Task: estimate the r²SCAN with HSE06 band edges result for W_i in ordered Hf0.5Zr0.5O2 in Cmmm (remark: a lower state may be missing; an unsure finite-size correction; such peaks were too low in GaN).
Answer: luminescence band maximum for radiative capture of a hole by the defect with charge +3 1.79 eV

Task: estimate the r²SCAN with HSE06 band edges result for B on Cu's site in Cu2O in Pn-3m (remark: such peaks were too low in GaN).
Answer: luminescence band maximum for radiative capture of an electron by the defect with charge +1 0.81 eV

Task: estimate the r²SCAN with HSE06 band edges result for Si_O in rutile O2Sn in P4_2/mnm (remark: an unsure finite-size correction; such peaks were too low in GaN).
Answer: luminescence band maximum for radiative capture of a hole by the defect with charge +5 0.73 eV

Q: What does r²SCAN with HSE06 band edges give for Re_Hf in monoclinic HfO2 (remark: such peaks were too low in GaN)?
A: The luminescence band maximum for radiative capture of a hole by the defect with charge 0 is 1.63 eV.

Task: estimate the r²SCAN+rVV10 with HSE06 band edges result for P_Mo in 3R-MoS2 (remark: such peaks were too low in GaN; this method missed its lab check on levels).
Answer: luminescence band maximum for radiative capture of an electron by the defect with charge 0 1.00 eV

Task: estimate the r²SCAN with HSE06 band edges result for Ni_i in bromellite (BeO) (remark: a lower state may be missing; such peaks were too low in GaN).
Answer: luminescence band maximum for radiative capture of a hole by the defect with charge 0 3.26 eV

Task: estimate the r²SCAN with HSE06 band edges result for Ta_Cd in zinc-blende CdS (remark: an unsure finite-size correction; such peaks were too low in GaN).
Answer: luminescence band maximum for radiative capture of a hole by the defect with charge +2 0.69 eV

Task: estimate the r²SCAN with HSE06 band edges result for Fe_Al in ordered In0.125Al0.875N in Cm (ordered alloy, Wyckoff position 2a, coordinated by 4 N at an average distance of 1.91 Å) (remark: such peaks were too low in GaN; this method missed its lab check on levels).
Answer: luminescence band maximum for radiative capture of a hole by the defect with charge -1 2.75 eV

Q: What does r²SCAN with HSE06 band edges give for N on O's site in B-Ta2O5 in C2/c (on the 8f site with 2 Ta neighbours at a mean 1.92 Å) (remark: such peaks were too low in GaN; this method missed its lab check on levels)?
A: The luminescence band maximum for radiative capture of an electron by the defect with charge 0 is 1.73 eV.

Q: What does r²SCAN with HSE06 band edges give for Cl_i in 4H-CSi in P6_3mc (remark: a lower state may be missing; a charge may not be stable; such peaks were too low in GaN)?
A: The luminescence band maximum for radiative capture of a hole by the defect with charge -1 is 2.56 eV.

Q: What does r²SCAN with HSE06 band edges give for Ni_i in GaP (remark: a lower state may be missing; such peaks were too low in GaN)?
A: The luminescence band maximum for radiative capture of an electron by the defect with charge +1 is 1.67 eV.

Task: estimate the r²SCAN with HSE06 band edges result for Pd on Si's site in α-Si3N4 in P31c (on the 6c site with 4 N neighbours at a mean 1.74 Å) (remark: such peaks were too low in GaN).
Answer: luminescence band maximum for radiative capture of a hole by the defect with charge -2 2.52 eV

Q: What does r²SCAN with HSE06 band edges give for Ta on Y's site in cubic Y2O3 in Ia-3 (on the 24d site with 6 O neighbours at a mean 2.28 Å) (remark: such peaks were too low in GaN)?
A: The luminescence band maximum for radiative capture of a hole by the defect with charge 0 is 3.16 eV.

Task: estimate the r²SCAN with HSE06 band edges result for Sn_Te in alpha-O2Te (remark: a charge may not be stable; such peaks were too low in GaN).
Answer: luminescence band maximum for radiative capture of a hole by the defect with charge -1 1.27 eV

Q: What does r²SCAN+rVV10 with HSE06 band edges give for B on W's site in 2H-WSe2 in P63/mmc (remark: such peaks were too low in GaN; this method missed its lab check on levels)?
A: The luminescence band maximum for radiative capture of an electron by the defect with charge 0 is 0.79 eV.

Q: What does r²SCAN with HSE06 band edges give for H_N in BN in F-43m (remark: such peaks were too low in GaN)?
A: The luminescence band maximum for radiative capture of a hole by the defect with charge +1 is 2.17 eV.